Calculations on strontium iron tantalum oxide (Sr2FeTaO6) (Fm-3m, no. 225) with DFT-r2SCAN (remark: doubtful: two programs disagree under PBEsol) yield a G_H of 98.08 GPa, a VRH Young's modulus of 248.3 GPa, a C11 of 304.9 GPa, a Poisson's ratio (Hill) of 0.266, a v_L (polycrystal) of 6.783 km s⁻¹ and a transverse elastic wave velocity in the polycrystal of 3.830 km s⁻¹.
Calculations on MnAl6Ge2 (P-62m) with MACE-MPA-0 (machine-learned potential) yield a G_H of 21.36 GPa, a VRH Young's modulus of 58.82 GPa, a C11 of 110.9 GPa, a C12 of 69.06 GPa, a C13 of 66.41 GPa and a C33 of 94.17 GPa.
Calculations on Zn2Cd3SSe4 (Imm2) with PET-MAD-S 1.6+D3(BJ) (machine-learned potential) yield a G_H of 19.47 GPa, a VRH Young's modulus of 52.46 GPa, a Poisson's ratio (Hill) of 0.347, a v_L (polycrystal) of 3.926 km s⁻¹, a transverse elastic wave velocity in the polycrystal of 1.900 km s⁻¹ and a Debye characteristic temperature from elastic data of 217.1 K.
Calculations on UCu2P2O10 (C2/m, no. 12) with DFT-PBEsol yield a G_H of 32.08 GPa, a VRH Young's modulus of 85.00 GPa, a maximum local spin moment of 0.611 Bohr magnetons, a Poisson's ratio (Hill) of 0.325, a v_L (polycrystal) of 4.989 km s⁻¹ and a transverse elastic wave velocity in the polycrystal of 2.541 km s⁻¹.
Calculations on In2Ga5Bi7 intermetallic (R3m, no. 160) with MACE-MPA-0 (machine-learned potential) yield a G_H of 12.90 GPa, a VRH Young's modulus of 34.72 GPa, a C11 of 58.49 GPa, a C12 of 27.43 GPa, a C13 of 25.89 GPa and a C33 of 62.58 GPa.
Calculations on Nb5Ni2 intermetallic (I4/mmm, no. 139) with MACE-MPA-0 (machine-learned potential) yield a G_H of 52.57 GPa, a VRH Young's modulus of 143.7 GPa, a C11 of 254.2 GPa, a C12 of 147.4 GPa, a C13 of 127.2 GPa and a C33 of 303.9 GPa.
With PET-OMat-S (machine-learned potential), we obtain for MoWIr4Al2 intermetallic (P4/mmm, no. 123) a G_H of 155.0 GPa, a VRH Young's modulus of 389.4 GPa, a C11 of 441.1 GPa, a C12 of 185.7 GPa, a C13 of 188.9 GPa and a C33 of 389.0 GPa.
With PET-OMat-S (machine-learned potential), we obtain for Mo4Co4SiGe3 (P-43m, no. 215) a G_H of 61.37 GPa, a VRH Young's modulus of 164.8 GPa, a C11 of 254.2 GPa, a C12 of 134.6 GPa, a C44 of 62.45 GPa and a Poisson's ratio (Hill) of 0.343.
In experiments on ZrO2 (Fm-3m), the Young's modulus is 200 GPa (cubic, ceramic, 293 K) and the Poisson's ratio is 0.31 (cubic, 298 K). In experiments on ZrO2 (monoclinic, P21/c), the shear modulus is 97 GPa (polycrystal, extrapolated to zero porosity). In experiments on ZrO2 (phase not stated), the longitudinal speed of sound is 7020 m/s, or 7.02 km/s (ceramic, sample density 5.70 g/cm3) and the transverse speed of sound is 3660 m/s (ceramic, sample density 5.70 g/cm3). Calculations on c-zirconia with DFT-PBEsol yield a G_H of 111.2 GPa, a VRH Young's modulus of 291.1 GPa, a Poisson's ratio (Hill) of 0.309, a v_L (polycrystal) of 7.999 km s⁻¹, a transverse elastic wave velocity in the polycrystal of 4.204 km s⁻¹ and a Debye characteristic temperature from elastic data of 632.4 K.
With MACE-MPA-0 (machine-learned potential), we obtain for MgTaRuCu (F-43m) a G_H of 42.88 GPa, a VRH Young's modulus of 118.2 GPa, a C11 of 187.6 GPa, a C12 of 148.3 GPa, a C44 of 71.82 GPa and a Poisson's ratio (Hill) of 0.378.
Calculations on cobalt gallium germanide (Co2GaGe) (Fm-3m, no. 225) with PET-OMat-S (machine-learned potential) yield a G_H of 47.06 GPa, a VRH Young's modulus of 128.3 GPa, a C11 of 209.7 GPa, a C12 of 129.2 GPa, a C44 of 52.21 GPa and a Poisson's ratio (Hill) of 0.363.
With PET-OMat-S (machine-learned potential), we obtain for tantalum niobium ruthenium silicide (TaNb3Ru2Si4) (Cm, no. 8) a G_H of 101.6 GPa, a VRH Young's modulus of 261.2 GPa, a Poisson's ratio (Hill) of 0.285, a v_L (polycrystal) of 6.347 km s⁻¹, a transverse elastic wave velocity in the polycrystal of 3.478 km s⁻¹ and a Debye characteristic temperature from elastic data of 465.0 K.
With DFT (LDA), we obtain for IrSF (P3m1, no. 156) (remark: doubtful: it relaxed to a cell whose proportions differ from the given one's by over 8%) a G_H of 46.14 GPa, a VRH Young's modulus of 117.5 GPa, a C11 of 250.4 GPa, a C12 of 86.46 GPa, a C13 of 53.45 GPa and a C33 of 68.22 GPa.
With SevenNet-0 (machine-learned potential), we obtain for beryllium copper sulfide (BeCu3S4) (P-43m, no. 215) a G_H of 20.55 GPa, a VRH Young's modulus of 57.60 GPa, a C11 of 114.3 GPa, a C12 of 89.45 GPa, a C44 of 28.78 GPa and a Poisson's ratio (Hill) of 0.402.
Calculations on silver titanium selenide (Ag2TiSe3) (Cmc21, no. 36) with MACE-MPA-0 (machine-learned potential) yield a G_H of 9.74 GPa, a VRH Young's modulus of 26.64 GPa, a Poisson's ratio (Hill) of 0.368, a v_L (polycrystal) of 3.024 km s⁻¹, a transverse elastic wave velocity in the polycrystal of 1.382 km s⁻¹ and a Debye characteristic temperature from elastic data of 154.2 K.
Calculations on ZnGeO3 (R32) (on the lattice of NiGeO3) with SevenNet-l3i5 (machine-learned potential) yield a G_H of 69.04 GPa, a VRH Young's modulus of 187.0 GPa, a C11 of 324.3 GPa, a C12 of 202.4 GPa, a C13 of 134.3 GPa and a C33 of 339.1 GPa.
Calculations on iridium ruthenium nickel silicide (IrRuNiSi3) (Pm, no. 6) with MACE-MPA-0 (machine-learned potential) yield a G_H of 62.05 GPa, a VRH Young's modulus of 165.8 GPa, a Poisson's ratio (Hill) of 0.336, a v_L (polycrystal) of 5.188 km s⁻¹, a transverse elastic wave velocity in the polycrystal of 2.576 km s⁻¹ and a Debye characteristic temperature from elastic data of 366.9 K.
With MACE-MPA-0 (machine-learned potential), we obtain for MnCo5Ga4 intermetallic (P4/mmm, no. 123) a G_H of 86.53 GPa, a VRH Young's modulus of 222.4 GPa, a C11 of 237.9 GPa, a C12 of 133.0 GPa, a C13 of 137.6 GPa and a C33 of 261.4 GPa.
Calculations on W2Ru5Al intermetallic (Amm2, no. 38) with PET-OMat-S (machine-learned potential) yield a G_H of 82.34 GPa, a VRH Young's modulus of 223.8 GPa, a Poisson's ratio (Hill) of 0.359, a v_L (polycrystal) of 5.377 km s⁻¹, a transverse elastic wave velocity in the polycrystal of 2.521 km s⁻¹ and a Debye characteristic temperature from elastic data of 347.1 K.
Calculations on Ga2Al2B3Sb7 (R3m, no. 160) with MACE-MPA-0 (machine-learned potential) yield a G_H of 27.41 GPa, a VRH Young's modulus of 71.97 GPa, a C11 of 98.76 GPa, a C12 of 41.43 GPa, a C13 of 44.40 GPa and a C33 of 123.1 GPa.
With PET-MAD-S 1.6+D3(BJ) (machine-learned potential), we obtain for B3Al5Sb7As (R3m) a G_H of 38.41 GPa, a VRH Young's modulus of 96.83 GPa, a C11 of 114.6 GPa, a C12 of 37.91 GPa, a C13 of 37.23 GPa and a C33 of 158.5 GPa.
With PET-OMat-S (machine-learned potential), we obtain for calcium cobalt tungsten oxide (Ca2CoWO6) (Fm-3m, no. 225) a G_H of 64.46 GPa, a VRH Young's modulus of 168.9 GPa, a C11 of 246.7 GPa, a C12 of 99.49 GPa, a C44 of 58.99 GPa and a Poisson's ratio (Hill) of 0.310.
With PET-MAD-S 1.6+D3(BJ) (machine-learned potential), we obtain for C12H4F4At2O2 (P-1, no. 2) a G_H of 4.41 GPa, a VRH Young's modulus of 11.85 GPa and a Poisson's ratio (Hill) of 0.343.
Calculations on SnGe2O6 (P-31m, no. 162) with rigid-ion Morse (force field) yield a G_H of 136.6 GPa, a VRH Young's modulus of 344.0 GPa, a C11 of 454.5 GPa, a C12 of 163.6 GPa, a C13 of 142.8 GPa and a C33 of 353.9 GPa.
Calculations on MoNi3 intermetallic (Pm-3n, no. 223) with DFT-HSE06 yield a G_H of 66.45 GPa, a VRH Young's modulus of 183.3 GPa, an energy per atom referenced to the Pmmn structure of 16.75 meV per atom and a Poisson's ratio (Hill) of 0.379.
Calculations on V5Tl intermetallic (Cmmm, no. 65) with PET-MAD-S 1.6 (machine-learned potential) yield a G_H of 49.93 GPa, a VRH Young's modulus of 135.2 GPa, a Poisson's ratio (Hill) of 0.354, a v_L (polycrystal) of 5.072 km s⁻¹, a transverse elastic wave velocity in the polycrystal of 2.413 km s⁻¹ and a Debye characteristic temperature from elastic data of 329.0 K.
With DFT-r2SCAN, we obtain for Sr2In6Sn intermetallic (P-3m1, no. 164) a G_H of 17.77 GPa, a VRH Young's modulus of 46.60 GPa, a C11 of 65.41 GPa, a C12 of 29.63 GPa, a C13 of 28.13 GPa and a C33 of 68.28 GPa.
With DFT-r2SCAN, we obtain for Al2CS (I-42d) a G_H of 75.23 GPa, a VRH Young's modulus of 187.1 GPa, a C11 of 187.4 GPa, a C12 of 85.64 GPa and a C13 of 91.49 GPa.
Calculations on Fe5PtPdNi3 intermetallic (P4mm, no. 99) with PET-OMat-S (machine-learned potential) yield a G_H of 91.90 GPa, a VRH Young's modulus of 226.1 GPa, a C11 of 301.6 GPa, a C12 of 11.56 GPa, a C13 of 101.2 GPa and a C33 of 224.9 GPa.
With MACE-MPA-0 (machine-learned potential), we obtain for ordered Cs1.5K1.5Sb (R-3m, no. 166) a G_H of 2.08 GPa, a VRH Young's modulus of 5.68 GPa, a C11 of 10.68 GPa, a C12 of 5.23 GPa, a C13 of 3.66 GPa and a C33 of 18.09 GPa.
With PET-OMat-S (machine-learned potential), we obtain for Sn3STe2 (C2/m, no. 12) (at the lattice parameters of Ge3STe2) a G_H of 25.26 GPa, a VRH Young's modulus of 67.86 GPa, a Poisson's ratio (Hill) of 0.344, a v_L (polycrystal) of 3.947 km s⁻¹, a transverse elastic wave velocity in the polycrystal of 1.927 km s⁻¹ and a Debye characteristic temperature from elastic data of 217.0 K.
Calculations on Cs2SCl4Br2 (I4/mmm, no. 139) with PET-OMat-S (machine-learned potential) yield a G_H of 6.57 GPa, a VRH Young's modulus of 16.45 GPa, a C11 of 18.27 GPa, a C12 of 7.70 GPa, a C13 of 7.92 GPa and a C33 of 16.06 GPa.